Calculated properties

Within r²SCAN, V12AlAs3 (Pmmm, No. 47) is found to have an imaginary part of the interband dielectric function at 0.5 eV of 72, an imaginary part of the interband dielectric function at 0.75 eV of 48, an imaginary part of the interband dielectric function at 1 eV of 42, an imaginary part of the interband dielectric function at 1.25 eV of 47, an imaginary part of the interband dielectric function at 1.5 eV of 39 and an imaginary part of the interband dielectric function at 2 eV of 35. Within r²SCAN, Ru5InSi4 (P4/mmm, No. 123) is found to have a perceptual lightness L* of 72, a CIE 1976 a* coordinate of 0.00, a CIE b* of 3 and a C* of 3.